Simulation summary

| Crystal | System | Functional | Zero-point energy [eV] |
|---|---|---|---|
| gaseous SiMe(NEt2) | name: (diethylamido)(methyl)silicon | ωB97X-D3(BJ) | 4.831 |